First-principles data

Q: What does DFT (r2SCAN) give for a neutral Y vacancy (11-fold site) in Y6RuSb2 [P-62m] (27-atom cell)?
A: The average outward relaxation of the first-neighbor shell around the defect is -0.021 Å and the largest atomic shift in the host crystal is 0.450 Å.

Q: What does DFT-PBEsol give for the SnNiNb (110) surface [F-43m, No. 216] (12.6 Å film)?
A: The D(E) averaged from about 0.2 eV below to about 0.2 eV above EF is 0.664 states/eV per atom.

Q: What does DFT (r2SCAN) give for BiZr2Sc2As [I4mm, No. 107]?
A: The D(E) averaged from about 0.4 eV below to about 0.4 eV above EF is 0.833 states/eV per atom.

Q: What does DFT-PBEsol give for a substitutional Cd impurity at the In site (CdIn) (6-fold site) in In3Ni [P42/mnm, No. 136] (1 in 24)?
A: The substitution energy E_sub is -0.13 eV.

Q: What does MACE-MPA-0 (machine-learned potential) give for a neutral vacancy on the Ni sublattice (VNi) in CuAgNiCo5 [P2, No. 3] (32-atom cell, from the pure elements)?
A: The defect formation enthalpy ΔHf is 1.20 eV.

Q: What does HISS give for the CrInO3 (0001) surface [R-3, No. 148] (9.4 Å film)?
A: The calculated E_gap is 4.11 eV.

Q: What does r2SCAN+D3(BJ) give for Al4PtPd9 [P1, No. 1] (middle pair)?
A: The D(E) averaged from about 0.4 eV below to about 0.4 eV above EF is 0.343 states/eV per atom.

Q: What does DFT (LDA) give for a neutral Al-on-P antisite in Al4PAs3 [I-42m] (64-atom cell, from the pure elements) (remark: doubtful: it includes the strain energy of another functional's geometry)?
A: The defect formation enthalpy ΔHf is 4.22 eV.